Compound & Space group & Case & Method & Remark & Result \\
\hline
hexagonal GaN & - & Ga-site Sn paired with a N-site vacancy, overall spin moment 1 μB when the defect charge is +1, 0 μB when it is 0 & r²SCAN & such barriers missed their lab check, and real ones can be far lower & classical barrier to electron trapping by the defect in charge state +1, from configuration-coordinate curves 0.04 eV; nonradiative electron capture barrier in the Marcus approximation, charge state +1 before capture 0.04 eV; classical hole capture barrier at charge 0 from the configuration coordinate diagram 0.80 eV; Marcus activation energy for hole capture by the defect in charge state 0 0.68 eV \\
underdense amorphous InGaZnO$_{4}$ of density 5.24 g/cm³ & - & O atom (bonded to 2 Ga and 1 Zn; 3.58 Å from the defect) at an O vacancy holding two H (charge +2; as one H on metal and a hydroxyl; the missing O was bonded to 2 Ga and 1 Zn; nearest metals Ga at 1.7 Å, Ga at 1.9 Å, In at 4.0 Å, Ga at 4.0 Å and Zn at 4.2 Å) & HSE06 on r2SCAN geometries & such values missed their lab check; a learned potential made the glass & ¹⁷O quadrupole coupling constant (C_Q) 5.12 MHz \\
Ga vacancy with added 2 H near the interface of amorphous SiO2 on amorphous InGaZnO4 (model 2) & - & within non-crystalline InGaZnO$_{4}$, 2.4 Å from interface no. 1 & HISS & one site in one model; the defect moves or rebonds away from this site; includes a wider rearrangement of the stack; not checked against measurements & E$_{b}$ relative to 2 free H atoms (positive if bound), at fixed charge q = 0 8.13 eV; E$_{b}$ relative to 2 free H atoms (positive if bound), at fixed charge q = -1 9.29 eV; total binding energy with respect to 2 isolated H atoms (positive = stable), Fermi level at the a-InGaZnO$_{4}$ conduction band edge 6.99 eV \\
Al$_{2}$Pt & Fm$\bar{3}$m & V_Pt–V_Al complex & GGA-PBEsol & the same calculation in r2SCAN missed its lab check on diffusion in compounds & E$_{mig}$ 0.96 eV; Q (formation plus migration), stoichiometric crystal at 300 °C 4.39 eV \\
bare W(110) & - & reaction Mo(CO)6 → Mo(CO)5* + CO* at a full inhibitor layer of 2,2,6,6-tetramethyl-3,5-heptanedione (enol) (bound by Hthd → C11H19O2* + ½ H2; 1.3 per nm²), 1.48 nm² cell & r2SCAN+rVV10 & not checked against measurements & reaction energy before product desorption, relative to the separated reactants -3.88 eV \\
gas-phase reaction HfCl(NMe2)3 → HfCl(NMe2)2 + NMe2 & - & - & ωB97M(2)//PBE0-D3(BJ) & not checked against measurements & bond dissociation enthalpy at 298 K 409.8 kJ mol⁻¹ \\
Ni$_{2}$SnY$_{2}$ & Immm & structure optimized with r2SCAN, axes chosen so that c > b > a & HSE06 + Boltzmann transport with a constant mean free path & the same calculation in r2SCAN missed its lab check; a component's sign depends on the scattering that is assumed & normal Hall coefficient at 295 K (low field along a, negative for n-type conduction) -4.18 ×10⁻¹⁰ m³/C; ordinary Hall coefficient R$_{0}$ at 295 K in a weak field parallel to b (negative for electron-like carriers) -4.08 ×10⁻¹⁰ m³/C; ordinary part of the weak-field Hall coefficient at 295 K for H//c (R$_{H}$ < 0 if electron-like) 1.32 ×10⁻¹⁰ m³/C; ordinary ⟨R$_{H}$⟩ (295 K, B → 0, orientation average) -2.31 ×10⁻¹⁰ m³/C \\
gaseous SnCl2(NMe2)2 & - & name: dichlorobis(dimethylamido)tin & ωB97M-V//ωB97X-D3(BJ) & - & Cl 3p character of the excess-electron orbital in the relaxed anion 26 %; Sn 5s character of the excess-electron orbital in the relaxed anion 26 %; Sn 5p character of the excess-electron orbital in the relaxed anion 23 %; N 2p character of the excess-electron orbital in the relaxed anion 16 %; root-mean-square radius of the excess electron's orbital at the optimized anion geometry 2.3 angstrom \\
one K atom on free-standing pristine monolayer 1T-ZrS2 & - & - & HSE06+rVV10 on r2SCAN+rVV10 geometries & not checked against measurements; may not be converged & through-sheet diffusion barrier from where the atom lands 6.39 eV \\
freestanding rutile-type TiO$_{2}$ (P42/mnm) nanosheet with (101) faces and a thickness of 6 cation layers & - & 2×1 periodicity, peroxide formed by adding 2 O to each face per 50 Å² cell & r2SCAN+rVV10 & not checked against measurements & avg. cation Bader charge, cation layer no. 1 from surface, avg. of both faces 2.29 e; avg. cation Bader charge, cation layer no. 2 from surface, avg. of both faces 2.35 e; avg. cation Bader charge, cation layer no. 3 from surface, avg. of both faces 2.37 e \\
clean (110) surface of molybdenum & - & surface Mo atom (bonded to 10 Mo, and to Cl and Si of the adsorbate; 0.1 Å above the adsorbate-free surface's top heavy atom) beside the adsorbed product of the step SiCl4 → SiCl3* + Cl*, at a coverage of 0.89/nm² & r2SCAN+rVV10 & the product may have lower forms & shortest Mo–Mo bond length 2.69 angstrom; longest Mo-Mo bond distance 3.20 angstrom; d(Mo–Cl_ads) 2.63 angstrom; d(Mo–Si_ads) 3.04 angstrom \\
β-Si3N4 & P63/m & interstitial Pt, charge -1, spin 1/2, about C3h symmetry, nucleus: Si with 4 N at 1.76 to 1.78 Å, 2.58 Å from the atom with the most spin, mean of 3 alike & PBEsol on HSE06 geometries & this charge is never the stable one & net unpaired spin inside the atomic Voronoi polyhedron 0.028 electrons \\
PtSi & Pnma & freestanding 1.12 nm thick membrane with (100) surface orientation, made, 16 atomic layers thick, Si surface and Pt subsurface layers on each side, 0.96 Å apart before relaxation & PBEsol on rescaled r2SCAN geometries & not checked against measurements & per-atom excess energy E$_{exc}$ vs. bulk (0 K) 0.289 eV/atom; energy relative to bulk, normalised to the nominal surface area (T = 0 K) 1.74 J m⁻² \\
the gas-phase ion-pair formation e⁻ + Y(OH)2 → Y(OH)⁺ + OH⁻ + e⁻ & - & - & r2SCAN-D4//ωB97X-D3(BJ) & not checked against measurements & thermochemical threshold E$_{th}$(0 K) 9.45 eV \\
gaseous Ru(tfac)2(CO)2 & - & from the crystal with space group P-1, 2 formula units per primitive cell, an ordered model of a disordered crystal & rev-vdW-DF2 & - & total dipole moment μ$_{tot}$ 0.58 D; lowest harmonic vibrational wavenumber 15 1/cm; average ruthenium–carbon bond length 1.868 angstrom; average ruthenium–oxygen bond length 2.062 angstrom \\
lone iridium adatom on the graphene surface & - & - & rev-vdW-DF2 & the same calculation in r2SCAN+rVV10 missed its lab check on metal adatoms & ΔE$_{ads}$ from the free atom (negative = exothermic) -1.520 eV \\
step-and-terrace 4H-SiC(000$\bar{1}$) surface, H-covered, with a step height of one bilayer & - & reaction SiH4(g) + H* → SiH3* + H2(g) (exchange with a surface group; the molecule's Si atom gives one of its own H atoms to the leaving group, and takes the surface's) at a surface Si atom at a step's edge, surface cell area 2.62 nm² & r2SCAN+rVV10 & not checked against measurements & activation energy from the adsorbed state 2.32 eV; E$_{TS}$ − E(separated reactants) 2.13 eV; energy barrier of the reverse surface reaction, from adsorbed products 1.93 eV; ΔE‡_overall, largest rise from any state to a subsequent one, desorption step included 2.32 eV \\
the reaction SiH2N(CH3)2* → N(CH3)2* + SiH2* on Co/Si-terminated CoSi(100) & - & - & r2SCAN+rVV10//rev-vdW-DF2 & not checked against measurements; the slab's lower magnetic state isn't used & ΔE of reaction with adsorbates at infinite separation 0.29 eV \\
the aqueous conversion of [Zr(C3H6NO2)(OH)3(H2O)] (distorted octahedral, singlet, ligand bound by 1 amine N and 1 carboxyl O) to [Zr(C3H6NO2)(OH)3(H2O)2] (pentagonal bipyramidal, singlet, ligand bound by 1 amine N and 1 carboxyl O) & - & balanced by liquid water; ligand, in any protonation state: L-alaninate & LC-ωPBE-D3(BJ)/SMD//B3LYP-D4 with no outer waters & not checked against measurements & standard Gibbs energy change (ΔG°, 25 °C) 28.8 kJ mol⁻¹ \\
aqueous reaction in which water, with the help of ethane-1,2-diamine, splits the Si–C bond of SiF$_{3}$–CH$_{3}$ (a cluster model of a low-dielectric-constant organosilicate) & - & 3 additional explicit H₂O, etchant at 1 mol L⁻¹, associative reaction path & ωB97M-V/SMD//B3LYP-D4 & this method missed its lab check & Gibbs free energy of the reactant complex relative to the separated reactants at 25 °C 31.2 kJ mol⁻¹; Gibbs free energy of the first intermediate (adduct) relative to the separated reactants at 25 °C -24.2 kJ mol⁻¹; free energy of the Si–O bond-forming/H-transfer transition state TS2 at 25 °C relative to the reactants at infinite separation 20.7 kJ mol⁻¹; ΔG(IM2) relative to isolated reactants (adduct, T = 25 °C) 16.2 kJ mol⁻¹; Gibbs energy of the third transition state relative to the separated reactants (Si-C breaks and H transfer, 25 °C) 112.7 kJ/mol; Gibbs free energy of the product complex relative to the separated reactants at 25 °C -120.5 kJ mol⁻¹ \\
hydroxylated ($\bar{1}$11)-oriented monoclinic ZrO$_{2}$ surface with 4.5 × 10¹⁴ bridging OH/cm² & - & band of the O-H stretch of weakly hydrogen-bonded OH bonded to two Zr (one mode per cell) at the reacting site after the step O-H* + MoO2Cl2 → O-MoO2Cl* + HCl, 1.3 nm² supercell & r2SCAN+rVV10 & the product may have lower forms & avg. bond length (stretching bonds) 0.969 angstrom; k$_{∥}$ (Cartesian, interatomic, along the bond) 46.3 eV/Å²; H···O hydrogen bond distance 2.22 angstrom \\
CuPd & Pm$\bar{3}$m & slip on (110) with slip vector [001] & PBEsol on r2SCAN geometries & not checked against measurements; the true top may lie between two points & unstable stacking fault energy γ$_{usf}$ with in-plane relaxation also allowed 470 mJ/m² \\
the reaction AlH(N(CH3)3)* → AlH* + N(CH3)3* on Al/Ni-terminated NiAl(110) & - & - & optB88-vdW//rev-vdW-DF2 & this method puts whole depositions too far uphill & ΔE of reaction with adsorbates at infinite separation 0.04 eV \\
acetic acid adsorbed on bare bixbyite Y2O3(111) & - & molecular adsorbate, areal density 0.52 nm⁻² & r2SCAN+rVV10 & at best metastable, as a reacted form is lower in r2SCAN+rVV10 & net Bader charge of the adsorbate -0.28 e; adsorbate-induced shift of the vacuum level 0.12 eV \\